DFT results

orthorhombic aluminium tetraoxycarbide (Cmc2_1, #36), uniaxially strained by +0.75% along [001] by DFT (PBEsol) (remark: without LO-TO splitting) => highest zone-center phonon frequency 890 cm⁻¹
tetragonal Y2ScInN4 (P4mm, #99), -1% (001) biaxial strain by DFT (r2SCAN) => energy relative to the unstrained cell 3.035 meV/atom, mean in-plane stress, positive in tension -3.436 GPa
BaSrAu2P2 (P-3m1) by DFT (r2SCAN) => density 7.713 g/cm³, mean distance to the nearest neighbour 2.804 Å, lattice constant a 4.389 Å, lattice constant c 8.787 Å, mean distance from the Au site to its 3 nearest neighbours 2.534 Å
tetragonal CuAuZnGeS4 (I-4, #82) by HISS => volume 19.8 Å³ per atom
tetragonal CdZnTe2 (P-4m2, #115) by DFT (PBEsol) => theoretical smallest direct gap 0.843 eV
tetragonal Cd2SSe (P-4m2, #115) by DFT (PBEsol) => lowest optical phonon at the zone centre (negative if imaginary) 37.31 cm⁻¹
triclinic BaSrC4 (P-1, #2) by DFT (PBEsol) => shear modulus (Hill average) 11.83 GPa, Young's modulus (Hill average) 32.65 GPa, highest zone-centre vibration of the computed cell 1872 cm⁻¹, energy of mixing from BaC2 and SrC2 in the C2/c structure 1.118 meV/atom, Poisson's ratio (Hill average) 0.380, longitudinal speed of sound in a polycrystal 4.085 km/s
Hf7Ir (I4/mmm) by DFT (r2SCAN) => volume 20.6 Å³ per atom
orthorhombic YWO4 (Cmmm, #65), at the lattice parameters of ScWO4 by DFT (LDA) => density of states within about 0.2 eV of the Fermi level 0.299 states/eV per atom
tetragonal TiPt3 (I4/mmm, #139) by hybrid DFT (HSE06) => formation energy -0.96 eV per atom
tetragonal Pb2CuAuO4 (P4/mmm, #123) by HISS (remark: without LO-TO splitting) => highest zone-center phonon frequency 701 cm⁻¹
trigonal Ba3HfTiSnO9 (P3m1, #156) by SevenNet-l3i5 (machine-learned potential) => formation energy -2.89 eV per atom